Calculated properties

Task: estimate the HSE06+D3(BJ) result for an O vacancy near the a-HfO2/monolayer-WSe2 interface (6.3 Å into the amorphous HfO2 from interface 1, at a site bonded to 3 Hf) (remark: one site in one model; shallow levels aren't counted; a nearby site is lower; a lower state of another sort isn't counted; includes a wider rearrangement of the stack; a lower structure may be missing).
Answer: stable charge across the gap of monolayer WSe2 2 e